Calculated properties

Compound & Case & Method & Remark & Result \\
\hline
glassy InGaZnO$_4$ & reaction Zn-O + H2 → Zn-H + H-O of one molecule with one Zn-O bond, mean over 3 typical bonds & PBE0-D3(BJ) on r2SCAN+rVV10 geometries & barely checked against measurements; a learned potential made the glass; probably about 0.2 eV too low, to judge by coupled cluster on molecules; the search is unsure in glasses with a metal; reducing the cations instead may be far more favourable & barrier height ΔE‡ relative to the infinitely separated molecule and glass 1.53 eV \\
4H-SiC & $\mathrm{Mo_{i}}$, 4H polytype, charge +2, spin 1, about Cs symmetry, nucleus: Mo with 6 C at 2.13 to 2.30 Å and 6 Si at 2.20 to 2.57 Å, part of the defect and with the most spin & DD-PBE0 on HSE06 geometries & the ground state is unsure & spin density integrated over the atom's Voronoi cell 1.036 electrons \\
interstitial O near the interface of SiO2 on Si(110) & 1.7 Å into the Si from interface 1, bonded to 2 Si at charge 0, bonded to 2 Si at charge -2 & HISS & one site in one model; its rebonding leaves an atom further out short of a bond; the defect moves or rebonds away from this site; its depth differs with its charge; the same calculation in HSE06 missed its lab check & Hubbard U of the defect level, U_eff, with q = -1 as the middle charge state -3.10 eV \\
ligand substitution in aqueous medium according to [Sn(H$_3$SiO$_4$)(H$_2$O)$_4$]⁺ + H$_3$SiO$_4$⁻ → [Sn(H$_3$SiO$_4$)$_2$(H$_2$O)$_2$] + 2 H$_2$O & ligand, in any protonation state: silicate & PBE0-D3(BJ)/SMD//B3LYP-D4 with no outer waters & the same calculation in ωB97M-V/SMD missed its lab check; the method's mean absolute error on like measurements is 10.0 log units & decadic logarithm of the complexation constant at 25 °C 16.0 \\
reaction MoCp(NO)* → Mo(NO)* + (Cp)* on Mo(111) & - & r2SCAN+rVV10//rev-vdW-DF2 & the same calculation in rev-vdW-DF2 missed its lab check & activation barrier relative to the adsorbed reactant 0.59 eV \\
gaseous Al(OH) & name: hydroxoaluminium & binary-encounter-Bethe (BEB) theory on G0W0 levels//ωB97X-D3(BJ) & not checked against measurements & total ionization cross section at an incident electron energy of 10 eV 0.284 Å²; total ionization cross section at an incident electron energy of 12 eV 0.848 Å²; total ionization cross section at an incident electron energy of 15 eV 1.86 Å²; total ionization cross section at an incident electron energy of 20 eV 3.14 Å²; total ionization cross section at an incident electron energy of 30 eV 4.61 Å²; total ionization cross section at an incident electron energy of 50 eV 5.52 Å² \\
amorphous In-Zn mixed oxide with a molar In-to-Zn ratio of 1:5 & Zn atom (neighbours O at 1.89, 1.90 and 1.91 Å; nearest metal Zn at 2.85 Å; 3.72 Å from the defect) at an O vacancy (charge +2; the missing O was bonded to 1 In and 3 Zn; nearest metals Zn at 1.7 Å, Zn at 1.9 Å, Zn at 2.5 Å, In at 2.7 Å and Zn at 3.3 Å) & LAK ΔSCF on r2SCAN geometries & not checked against measurements; a learned potential made the glass; includes a lasting rearrangement of the glass; without the cell's charged background, about 0.2 eV higher per unit of positive charge & Zn 2p core-level binding energy shift relative to the Zn average in the defect-free film 0.88 eV \\
gas-phase dissociative ionization e⁻ + Si(NMe2)2(OMe) → Si(NMe2)2 + OCH3⁺ (rearranged) + 2 e⁻ & - & CCSD(T)//ωB97X-D3(BJ) & not checked against measurements & reaction threshold energy from thermochemistry at 0 K 10.06 eV \\
P on In's site near the interface of Al2O3 on In-terminated InP(001) & 8.6 Å into the InP from interface 2, the lower cation-terminated (001) face of InP against Al2O3, at a site bonded to 4 P & r2SCAN & one site in one model; one charge is only metastable; the same calculation in HSE06 missed its lab check & thermodynamic charge-state transition energy (0/-1) from the valence band top of InP 1.39 eV \\
Si(100)-(2×1):H, one H per surface dimer atom & reaction Si-H* + CoCp(CO)2 → Si-Co(CO)2* + CpH (ligand exchange on a hydrogen-ended surface), 1.18 nm² cell & RPBE//r2SCAN+rVV10 & not checked against measurements & pre-reaction adsorption energy, negative when bound 0.34 eV; overall reaction energy, from separated reactants to separated products 0.63 eV; product-complex energy relative to the separated reactants (products adsorbed, not yet desorbed) 0.49 eV; desorption energy of the gaseous product 0.15 eV \\
Rh(Me-amd)(CO)2 adsorbed on Rh(111) precovered with 7.6 CO per nm² & 1.57 nm² cell, Me-amd: N,N'-dimethylacetamidinate & optB88-vdW//rev-vdW-DF2 & the same calculation in rev-vdW-DF2 missed its lab check on clean surfaces & E$_{ads}$ (negative if bound) -2.60 eV \\
bare TiC(100) surface & ordered monolayer of the carboxylic acid C7H6O2 (R-COOH → RCOO* + ½ H2, R = phenyl), 3.06 molecules per nm², 2 per cell & rev-vdW-DF2 & this kind of calculation missed its lab check; such tilts were far too large & tail tilt ⟨θ⟩ from the surface normal 2.5 deg \\